Simulation summary

* Ni12P5 in No. 87: rev-vdW-DF2 (remark: not checked against measurements; has imaginary modes) ΔGf at T = 200 °C (harmonic, reference states: solid Ni, black P) -0.491 eV atom⁻¹, ΔGf at T = 300 °C (harmonic, reference states: solid Ni, black P) -0.494 eV atom⁻¹, ΔGf at T = 400 °C (harmonic, reference states: solid Ni, black P) -0.498 eV atom⁻¹
* amorphous In-Ga oxide (In:Ga = 1:2), In atom (with a share of the trapped electrons; neighbours O at 2.13, 2.15 and 2.36 Å; nearest metal Ga at 2.79 Å; 1.96 Å from the defect) at an O vacancy holding one H (charge -1; as H on metal; the missing O was bonded to 2 In and 1 Ga; nearest metals Ga at 1.5 Å, In at 2.0 Å, In at 2.4 Å, Ga at 3.0 Å and Ga at 3.4 Å): r²SCAN (remark: a learned potential made the glass; metals trap two of the electrons, and in HSE06 such forms are almost never as stable as charge +1) sphere-projected s population difference for the same atom (defective minus defect-free) 0.21
* silicon carbide (SiC) in No. 216, (110) antiphase boundary, laterally shifted from the ideal geometry, 3% out-of-plane tension, constant-stress work term included: HSE06 on r2SCAN geometries (remark: not checked against measurements) fault energy per unit area 2048 mJ/m²
* SiHCl2(ads) → SiHCl(ads) + Cl(ads) on Si-terminated tetragonal WSi2(112): rev-vdW-DF2 (remark: the surface itself rearranges) Cl–Si distance in the transition state, breaking bond 2.36 angstrom, modulus of the imaginary harmonic frequency of the transition structure on a rigid slab 52 cm^-1, net QTAIM charge on the adsorbate in the transition state -0.40 e, ZPE difference between transition state and initial state -0.03 eV
* amorphous InGaZnO4, Zn atom (neighbours O at 1.95, 1.99, 2.04 and 2.09 Å; nearest metal Ga at 2.78 Å; 2.13 Å from the defect) at an O vacancy (charge +2; the missing O was bonded to 1 Ga and 3 Zn; nearest metals Zn at 2.1 Å, Zn at 2.6 Å, Zn at 2.7 Å, Ga at 2.9 Å and In at 3.5 Å): LAK ΔSCF on r2SCAN geometries (remark: not checked against measurements; a learned potential made the glass; without the cell's charged background, about 0.2 eV higher per unit of positive charge) zinc 2p core-level binding energy minus its mean value in the film without defects 0.63 eV
* amorphous oxide of In and Ga in the atomic ratio 3:1, In atom (bonded to 6 O; 3.46 Å from the defect) at interstitial H (charge -1; as a hydroxyl; nearest metals Ga at 2.4 Å, Ga at 2.5 Å, In at 2.7 Å, Ga at 2.8 Å and In at 3.0 Å): r²SCAN (remark: not checked against measurements; a learned potential made the glass; it may ionize in a larger cell; metals trap two of the electrons, and in HSE06 such forms are almost never as stable as charge +1; includes a lasting rearrangement of the glass; without the cell's charged background, about 0.2 eV higher per unit of positive charge; with the core hole its sign may differ) initial-state In 1s core-level shift (CLS) from the mean In binding energy in the defect-free film -0.25 eV, In 1s BE shift (initial state only, same atom, defective minus pristine) -0.29 eV
* fcc-Cu(111)/C11b-WSi2(110) interface, bottom layer first, 3 lower to 1 upper surface cells, strain at most 1.9%, close-packed rows parallel: r2SCAN + Landauer transport (remark: this method missed its lab check on sharp joins of pure metals; an idealized interface; sensitive to the cell, as the crystal has few channels) Sharvin-corrected specific resistance 11.6 fΩ m², mean electron reflectivity seen from the lower Cu 94.3 %, R̄ (incident from the upper WSi2) 52.6 %, Landauer G/A 0.06316 ×10¹⁵ S/m²
* [Ag(H2O)4]+ + Cl- = [AgCl(H2O)3] + H2O (aqueous): ωB97M-V/SMD//B3LYP-D4 with 12 explicit outer waters (remark: this method missed its lab check; the method's mean absolute error on like measurements is 1.8 log units) log10 of the association constant at 25 °C 2.0, ΔrG⦵(25 °C) -11.4 kJ/mol